First-principles data

With r2SCAN, we obtain for a Bi$_{As}$ center (site 4 of 4) in Zr$_{7}$As$_{4}$ (space group P-1) (substituted fraction x = 1/16) a near-Fermi-level density of states (DOS, window half-width ≈ 0.4 eV) of 0.627 states/eV per atom.